When the gas-phase reaction PbH2 → Pb + H2 is calculated with transition-state theory on PBE0-D3(BJ) (remark: not checked against measurements; the products need a change of spin), the lg(k∞/s⁻¹) at T = 200 °C is 3.2, the lg(k∞/s⁻¹) at T = 300 °C is 4.9 and the lg(k∞/s⁻¹) at T = 400 °C is 6.2.

When the gas-phase reaction PH2(iBu) → PH3 + Me2C=CH2 is calculated with transition-state theory on PBE0-D3(BJ) (remark: not checked against measurements), the lg(k∞/s⁻¹) at T = 200 °C is -17.3, the lg(k∞/s⁻¹) at T = 300 °C is -11.9 and the lg(k∞/s⁻¹) at T = 400 °C is -8.1.

When the gas-phase reaction TeH(NEtMe) → TeH(NHMe) + C2H4 is calculated with transition-state theory on r2SCAN-D4//PBE0-D3(BJ) (remark: not checked against measurements), the lg(k∞/s⁻¹) at T = 200 °C is -12.6, the lg(k∞/s⁻¹) at T = 300 °C is -8.0 and the lg(k∞/s⁻¹) at T = 400 °C is -4.8.

When the gas-phase reaction SnMe3(NHEt) → SnMe3(NH2) + C2H4 is calculated with transition-state theory on ωB97M-V//PBE0-D3(BJ) (remark: not checked against measurements), the lg(k∞/s⁻¹) at T = 200 °C is -15.4, the lg(k∞/s⁻¹) at T = 300 °C is -10.4 and the lg(k∞/s⁻¹) at T = 400 °C is -6.9.

When the gas-phase reaction Lu(OEt)3 → LuH(OEt)2 + MeCHO is calculated with transition-state theory on ωB97M(2)//PBE0-D3(BJ) (remark: not checked against measurements; the saddle lies below the separated products), the lg(k∞/s⁻¹) at T = 200 °C is -6.8, the lg(k∞/s⁻¹) at T = 300 °C is -2.3 and the lg(k∞/s⁻¹) at T = 400 °C is 0.8.

We ran transition-state theory on CCSD(T)//PBE0-D3(BJ) on the gas-phase reaction GaMe2(OMe) → GaHMe2 + HCHO (remark: not checked against measurements; the saddle lies below the separated products) and found that its lg(k∞/s⁻¹) at T = 200 °C is -4.2, its lg(k∞/s⁻¹) at T = 300 °C is -1.2 and its lg(k∞/s⁻¹) at T = 400 °C is 0.9.

We ran transition-state theory on ωB97M-V//PBE0-D3(BJ) on the gas-phase reaction Te(OtBu)2 → Te(OH)(OtBu) + Me2C=CH2 (remark: not checked against measurements) and found that its lg(k∞/s⁻¹) at T = 200 °C is -10.8, its lg(k∞/s⁻¹) at T = 300 °C is -6.4 and its lg(k∞/s⁻¹) at T = 400 °C is -3.4.

When the gas-phase reaction AsEt3 → AsHEt2 + C2H4 is calculated with transition-state theory on ωB97M-V//PBE0-D3(BJ) (remark: not checked against measurements), the lg(k∞/s⁻¹) at T = 200 °C is -17.8, the lg(k∞/s⁻¹) at T = 300 °C is -12.2 and the lg(k∞/s⁻¹) at T = 400 °C is -8.3.

We ran transition-state theory on PBE0-D3(BJ) on the gas-phase reaction AsH2(NMe2) → AsH3 + MeN=CH2 (remark: not checked against measurements) and found that its lg(k∞/s⁻¹) at T = 200 °C is -23.0, its lg(k∞/s⁻¹) at T = 300 °C is -16.6 and its lg(k∞/s⁻¹) at T = 400 °C is -12.2.

When the gas-phase reaction SiCl3(NHtBu) → SiCl3(NH2) + Me2C=CH2 is calculated with transition-state theory on ωB97M-V//PBE0-D3(BJ) (remark: not checked against measurements), the lg(k∞/s⁻¹) at T = 200 °C is -16.3, the lg(k∞/s⁻¹) at T = 300 °C is -11.0 and the lg(k∞/s⁻¹) at T = 400 °C is -7.3.

We ran transition-state theory on ωB97M-V on the gas-phase reaction HfCl3(OiPr) → HfHCl3 + Me2CO (remark: not checked against measurements; the saddle lies below the separated products) and found that its lg(k∞/s⁻¹) at T = 200 °C is -9.4, its lg(k∞/s⁻¹) at T = 300 °C is -4.5 and its lg(k∞/s⁻¹) at T = 400 °C is -2.0.

When the gas-phase reaction Bi(NHtBu)3 → Bi(NH2)(NHtBu)2 + Me2C=CH2 is calculated with transition-state theory on r2SCAN-D4//PBE0-D3(BJ) (remark: not checked against measurements), the lg(k∞/s⁻¹) at T = 200 °C is -13.2, the lg(k∞/s⁻¹) at T = 300 °C is -8.5 and the lg(k∞/s⁻¹) at T = 400 °C is -5.1.